Computed values

With r2SCAN+rVV10, we obtain for bis(N,N'-diisopropylacetamidinato)manganese adsorbed on hydroxylated α-Al2O3(0001), with 15.3 bridging OH per nm² (intact molecule, surface coverage 0.73 nm^-2) a q_ads (Bader, net) of 0.03 e, a vacuum-level change caused by the adsorbate of -0.08 eV and an adsorbate magnetic moment, Hirshfeld spin analysis, magnitude of 4.92 Bohr magnetons. Calculations on a random distribution of aluminum vacancies in cubic IrAl (space group Pm-3m) (Al-site fraction 24%, overall site fraction 11.8/100) with r2SCAN on PBEsol geometries yield an approximate percentage of the projected density of states at EF on Ir atoms of 99 % and an approximate percentage of the projected density of states at EF on Al atoms of 1 %. Calculations on the gas-phase ion-pair formation e⁻ + Hf(OMe)4(PH3) → Hf(OMe)3(PH3)⁺ + OCH3⁻ + e⁻ with r2SCAN-D4//ωB97X-D3(BJ) (remark: not checked against measurements) yield a thermodynamic threshold (T = 0 K) of 7.90 eV. Calculations on the reaction O-Hf(C5H5)(NMe2)2* + NH2 → O-Hf(C5H5)(NMe2)(NMeCH2)* + NH3 (hydrogen abstraction by a radical; following O-H* + HfCp(NMe2)3 → O-Hf(C5H5)(NMe2)2* + HNMe2; the grafted Hf is bonded to one O of the surface) on α-cristobalite SiO2(101) with 4.9 single Si-OH groups per nm² (1.63 nm² supercell) with rev-vdW-DF2//r2SCAN+rVV10 (remark: not checked against measurements; depends on whether the radical takes a hydrogen bond) yield an Ea from the adsorbed state of -0.08 eV, an ETS − E(separated reactants) of -0.29 eV, an activation energy of the reverse reaction starting from the adsorbed products of 0.84 eV and a ΔE‡_overall, largest rise from any state to a subsequent one, desorption step included of 0.22 eV. With a collision-limit estimate on ωB97M-V//PBE0-D3(BJ), we obtain for the gas-phase reaction V(NtBu)Br3 → V(NtBu)Br2 + Br (remark: not checked against measurements; unsure, as CCSD(T) disagrees) a log10 of an upper bound on the high-pressure rate constant in s⁻¹ at 200 °C of -8.5, a log10 of an upper bound on the high-pressure rate constant in s⁻¹ at 300 °C of -3.8 and a log10 of an upper bound on the high-pressure rate constant in s⁻¹ at 400 °C of -0.5. Calculations on a Ga atom (bonded to 5 O at 1.92 to 2.04 Å) in amorphous InGaZnO4 (cooled at 270 K/ps) (defect-free, quenched sample 7) with HSE06 on r2SCAN geometries (remark: such values missed their lab check; a learned potential made the glass) yield a ⁷¹Ga C_Q of 16.5 MHz. With r2SCAN+rVV10, we obtain for the band of the antisymmetric C-H stretch of CH3 bonded to Si (6 modes per cell) at the reacting site after the step SiMe3(NMe2) → SiMe3* + NMe2* on Si(100)-p(2×2) (clean, buckled dimers) (1.2 nm² surface cell) (remark: the product may have lower forms) an intensity-weighted average harmonic wavenumber of 3087 1/cm, an anharmonicity-corrected wavenumber (Morse model) of 2957 1/cm and a harmonic frequency of the deuterated isotopologue (D replacing H) of 2283 1/cm. Calculations on the reaction Hf(OtBu)4 → C16H35HfO4* + H* (by C-H scission; Hf(OtBu)4 = tetrakis(tert-butoxo)hafnium) at a full inhibitor layer of butylphosphonic acid (bound by BuPO3H2 → PC4H10O3* + ½ H2; 5.7 per nm²) on Ru(0001) (clean surface) (surface cell area 1.57 nm²) with optB88-vdW//r2SCAN+rVV10 (remark: not checked against measurements; a surface atom is drawn up, over an unknown barrier; from a constrained structure, not a true saddle; its electronic state is in doubt; the reference layer relaxed to a lower form) yield an energy of the transition state with respect to the separated reactants of 7.78 eV, an activation barrier relative to the adsorbed state of 8.88 eV and a transition-state destabilization by the inhibitor (positive if raised), inhibited minus uninhibited surface at their respective best sites of 9.49 eV. Calculations on an O atom (bonded to 2 In and 1 Ga; 3.33 Å from the defect) at an O vacancy (charge 0; the missing O was bonded to 2 In and 1 Ga; nearest metals Ga at 1.7 Å, In at 1.9 Å, In at 2.0 Å, Ga at 3.7 Å and In at 3.7 Å) in non-crystalline In-Ga oxide of metal composition In:Ga = 1:1 with HSE06 on r2SCAN geometries (remark: such values missed their lab check; a learned potential made the glass; the structure isn't a minimum in HSE06) yield a ¹⁷O quadrupole coupling constant (C_Q) of 4.09 MHz. Calculations on an ordered monolayer of the carboxylic acid C7H6O2 (R-COOH → RCOO* + ½ H2, R = phenyl) on adsorbate-free Cu(100) surface (coverage 5.26 molecules nm⁻², 2 per surface cell) with r2SCAN+rVV10 on rev-vdW-DF2 geometries (remark: this kind of calculation missed its lab check; such changes were mostly too negative) yield a work function change upon coating of -1.33 eV. With r2SCAN+rVV10, we obtain for a rutile cell of 8 TiO2 formula units in which tellurium replaces 2 of the titanium atoms (single SQS, zero stress, space group Cm, ideal rutile axes with a ≤ b) (remark: not checked against measurements; the cell is polar, so this may be a frozen ferroelectric's response; undoped rutile TiO2 comes out much too soft; includes local shifts around the defects) a polarization P from ionic displacements and formal charges of 23.1 μC/cm2. With HSE06, we obtain for N replacing O next to interstitial H in monoclinic hafnia (space group P21/c) (3-fold Hf-coordinated O site, mean distance 2.08 Å, total magnetic moment 1 μB for q = +3 and 0 μB for q = +2, metastable configuration for q = +2) (remark: one charge is never the lowest (negative U); it has rearranged away from the named sites; the pair isn't bound at some charges; such values missed their lab check) a full width at half maximum of the emission band at 0 K for electron capture at charge +3 of 0.45 eV. With r2SCAN+rVV10, we obtain for an unsupported (100) nanosheet comprising 2 cationic layers of orthorhombic Pca21-Hf0.5Zr0.5O2 (in-plane cell relaxed, areas from the as-cut cell, no adsorbates, polar axis along [001], Hf and Zr on alternating planes, faces identified by the as-cut polarization) (remark: not checked against measurements; the film left that phase as it relaxed, and what it became depends on the search) a lower principal in-plane strain from the bulk's lattice (positive if tensile) of -8.47 %, a higher principal in-plane strain from the bulk's lattice (positive if tensile) of 9.93 % and an energy gained by relaxing the in-plane lattice of 452.9 meV per cation. Calculations on antipolar orthorhombic (Pbca) ZrO2 with Y on 6.25% of the cation sites and compensating vacancies on 1.56% of the O sites, with the dopants filling adjacent cation planes in turn, normal to the polar phase's c axis (no applied stress or strain, modeled with a Zr30Y2O63 cell) with PBEsol yield a smallest pseudocubic lattice constant of 5.039 Å, an intermediate pseudocubic lattice parameter of 5.098 Å and a largest pseudocubic lattice parameter of 5.255 Å. With PBEsol on rescaled r2SCAN geometries (VASP), we obtain for Sn_As at the ISF on the (111) plane in cubic gallium arsenide (space group F-43m) (q = -1) (remark: not checked against measurements; uncertain by about 0.005 eV from the potential step across the fault) a dopant segregation energy at the site closest to the fault plane, taken from the side of the polar fault with the lower dopant energy, negative values meaning segregation is favored of -0.009 eV. Calculations on Cl replacing C next to a C vacancy in 4H-silicon carbide (4H polytype, charge +2, spin 1/2, on the quasi-cubic site of C and the quasi-cubic site of C, about C1 symmetry, nucleus: Si with 3 C at 1.87 to 1.91 Å and 1 Si at 2.62 Å, 3.2 Å from the atom with the most spin) with HSE06 (remark: the isotropic part lacks core polarization) yield a Fermi-contact hyperfine coupling a for silicon-29 of -203 MHz and an A_dip(²⁹Si) (A∥ = A_iso + 2A_dip) of -24.7 MHz. Calculations on gaseous MoH2(CH3O)Cp with ωB97X-D3(BJ) yield a μ_tot of 1.55 D. Calculations on the Ti(NH2)Br4* fragmentation step giving TiBr4* + NH2* on a TiN(100) slab with an N/Ti mixed termination with r2SCAN+rVV10//rev-vdW-DF2 (remark: this method puts whole depositions too far uphill) yield a surface reaction energy ΔE, each adsorbate in its own cell of -0.05 eV. With PBEsol, we obtain for an individual Rh ad-atom on Rh(111) whose topmost layer has one in four atoms replaced by Cr (remark: not checked against measurements; the added element's arrangement is assumed) a hopping diffusion barrier E_hop along the lowest-barrier direction of 0.810 eV. With PBEsol, we obtain for the band of the scissor of NH2 bonded to Si (6 modes per cell) at the reacting site after the step N-H* + MoF6 → N-MoF5* + HF on β-Si3N4(0001) (NH2: 6.0 nm⁻², NH: 6.0 nm⁻²) (1.5 nm² surface cell) (remark: such values missed their lab check in r2SCAN+rVV10; the product may have lower forms) an intensity-weighted average harmonic wavenumber of 1463 1/cm. Calculations on *Al(CH3O)I2 → *AlI2 + *CH3O on the Al-terminated (110) facet of Al3Ta with harmonic transition-state theory on rev-vdW-DF2 (remark: this method missed its lab check on barriers; a stray imaginary mode, so a lower structure may lie near) yield a 200 °C forward rate constant, log10(k/s⁻¹) of 3.6, a 300 °C forward rate constant, log10(k/s⁻¹) of 5.3, a 400 °C forward rate constant, log10(k/s⁻¹) of 6.5, a log10 of the reverse reaction rate per site in s⁻¹ at unit coverages and 300 °C of 11.1 and a log10 of the reactive sticking probability at 300 °C of 0.0. With DD-r2SCAN, we obtain for a Si vacancy in zircon-type hafnium silicate (net magnetization 3 μB (q = +1), 2 μB (q = 0)) (remark: the same atoms are lower as another defect; the spin is unsure; a real capture probably passes through an excited state; from an extrapolated curve; such barriers missed their lab check, and real ones can be far lower) a classical barrier for hole capture at charge state 0 (configuration-coordinate diagram) of 0.12 eV. Calculations on O-site vacancy in amorphous quaternary In–Ga–Zn–O, In:Ga:Zn = 1:3:2 (average over samples) with HSE06 + transition-state theory with r2SCAN prefactors (remark: a learned potential made the glass; not checked against measurements) yield a log10 defect diffusivity (cm²/s), 100 °C, EF at conduction band minimum, trapping at q = 0 of -26.5, a log10 defect diffusivity (cm²/s), 200 °C, EF at conduction band minimum, trapping at q = 0 of -21.1, a log10 defect diffusivity (cm²/s), 300 °C, EF at conduction band minimum, trapping at q = 0 of -17.6 and a log10 defect diffusivity (cm²/s), 400 °C, EF at conduction band minimum, trapping at q = 0 of -15.1. With r2SCAN-D4//PBE0-D3(BJ), we obtain for the gas-phase reaction Hf(NMe2)3(NSi2H6) → Hf(NMe2)3 + NSi2H6 (NSi2H6: disilylamido) (remark: not checked against measurements) a ΔH_diss(298 K) of the bond of 464.3 kJ mol⁻¹. With r2SCAN, we obtain for a free-standing 0.44 nm thick (11-20) film of WC (space group P-6m2) (3 atomic layers) (remark: magnetic here, unlike the bulk, perhaps spuriously) a relaxed interlayer spacing d_1,2 (layers numbered from the top) of 1.335 Å and a relaxed interlayer spacing d_2,3 (layers numbered from the top) of 1.335 Å. Calculations on the gas-phase oxidative addition Rh(C2H4)2(acac) + HCl → RhH(C2H4)2(acac)Cl (acac: acetylacetonate) with ωB97X-D3(BJ) yield a Rh partial charge in the first reactant (Hirshfeld scheme) of 0.36 e, an internuclear distance of the reacting Cl–H bond in the second reactant of 1.28 Å, a Cl–H Mayer bond order in the second reactant (reacting bond) of 0.99 and a Hirshfeld charge on Cl in the second reactant of -0.13 e. With BEEF-vdW on rev-vdW-DF2 geometries, we obtain for an ordered monolayer of the alkyne C20H38 (R-C≡CH → RCC* + ½ H2, R = octadecyl) on adsorbate-free Au(111) surface (coverage 5.49 molecules nm⁻², 2 per surface cell) (remark: this kind of calculation missed its lab check; such changes were mostly too negative; without the herringbone reconstruction) a work function change upon coating of -2.01 eV. With transition-state theory on RPBE//r2SCAN+rVV10, we obtain for the ligand transfer F* + BCl3 → Cl* + BFCl2, which hands Cl to a top Zr atom (originally bonded to 6 F) on (-111)-oriented β-ZrF4 surface (1.80 nm² supercell) (remark: r2SCAN+rVV10 missed its lab check on barriers) a log10 of the rate in s⁻¹ at which a free site reacts over the barrier with the gas at 1 Torr, 150 °C of -8.6, a log10 of the rate in s⁻¹ at which a free site reacts over the barrier with the gas at 1 Torr, 250 °C of -6.7 and a log10 of the rate in s⁻¹ at which a free site reacts over the barrier with the gas at 1 Torr, 350 °C of -5.4. With r2SCAN with half a core hole, we obtain for an O atom (neighbours Zn at 1.95 Å (which has 4 O), Zn at 2.01 Å (4 O), Zn at 2.01 Å (3 O), In at 2.08 Å (5 O); 2.77 Å from the defect) at an O vacancy (charge 0; the missing O was bonded to 1 In and 3 Zn; nearest metals Zn at 1.6 Å, Zn at 1.8 Å, In at 1.9 Å, Zn at 3.1 Å and Zn at 3.2 Å) in non-crystalline In-Zn oxide of metal composition In:Zn = 1:3 (remark: such values missed their lab check; a learned potential made the glass; it may ionize in a larger cell) an O K-edge XANES onset shift (same atom, with defect minus without) of -0.16 eV and an O K-edge XAS spectral centroid relative to that of the same atom in the absence of the defect of -0.06 eV. Calculations on interstitial Ru in cuprite (copper(I) oxide) (under the most favourable growth conditions for the dopant, Δμ_Ru = -0.45 eV relative to the elemental phase) with r2SCAN with HSE06 band edges (remark: a lower state may be missing; not checked against measurements) yield a formation energy at the VBM for charge state +2 of 3.30 eV and a formation energy at the VBM for charge state -1 of 6.00 eV. With harmonic transition-state theory on RPBE//rev-vdW-DF2, we obtain for the reaction ring-C6* → chain-C6* on Si-terminated C54-TiSi2(111) (chain-C6: a chain of bare carbon atoms, ring-C6: a ring of bare carbon atoms) (remark: the surface itself rearranges) a 200 °C forward rate constant, log10(k/s⁻¹) of 2.6, a 300 °C forward rate constant, log10(k/s⁻¹) of 4.5, a 400 °C forward rate constant, log10(k/s⁻¹) of 5.9 and a log10 of the reverse rate coefficient in s⁻¹ at 300 °C of -4.0. Calculations on gaseous SiF2(SMe) (name: difluoro(methanethiolato)silicon) with ωB97M-V without VV10//ωB97X-D3(BJ) (remark: not checked against measurements) yield a static isotropic electronic polarizability α_iso of 9.33 Å^3.